trigonal Te by PBE+D4 → calculated gap between filled and empty levels 0.022 eV
scheelite-type IKO₄ by revPBE+D3(BJ) → calculated gap between filled and empty levels 2.621 eV
cubic O₃SrTi in Pm3̄m, #221, Hᵢ× defect, 40-atom simulation cell by SCAN → calculated gap between filled and empty levels 1.000 eV
zinc-blende CTi, B_C defect, substituted fraction x = 1/16 by PW91 → calculated gap between filled and empty levels 0.000 eV
Cd₆S₃Se₂Te in Cm, #8 by LDA → calculated gap between filled and empty levels 0.180 eV, calculated widest gap near the Fermi level 0.232 eV
Cd₂MgTe₄Zn in I4̄, #82, Bi_Te defect, 6.25% Bi-doped by HSE06 → calculated gap between filled and empty levels 0.182 eV
InTe in I4/mcm, #140, V_In× defect (4-fold site), 32-atom simulation cell by r²SCAN → calculated gap between filled and empty levels 0.000 eV
Cu₂Ni in Fm3̄m, #225, Co_Ni defect, substituted fraction x = 1/8 by AM05 (remark: doubtful: the moment doesn't fit the electron count, so bands are partly filled on this k-mesh) → calculated gap between filled and empty levels 0.000 eV
ZnSnAs2 in P-4m2 by GGA-PBE → calculated gap between filled and empty levels 0.000 eV
HfSSe in P3m1, V substituting for Hf, 1 in 9 by PBE+D3(BJ) → calculated gap between filled and empty levels 0.000 eV
SiGe11 in P3m1 by r2SCAN+rVV10 → calculated gap between filled and empty levels 0.000 eV
Ag₂BaSe₄Sn in I222, #23 by r²SCAN → calculated gap between filled and empty levels 0.499 eV